| formula | system | theory | remark | Bader charge of Ne [e] | largest displacement of an atom of the glass [Å] | strain energy of the glass [eV] | strain energy that stays once the gas is removed [eV] |
|---|---|---|---|---|---|---|---|
| amorphous MgAl2O4 network | one Ne atom, at one cell's bottleneck, in a ring of 2 Al, 2 Mg and 4 O atoms, centred 1.2 Å from the nearest atom of the undisturbed glass, closest contact Ne to Mg 1.93 Å, at the transition state | r²SCAN+rVV10 | a learned potential made the glass; bonds of the glass change | -0.07 | 1.35 | 1.00 | 0.26 |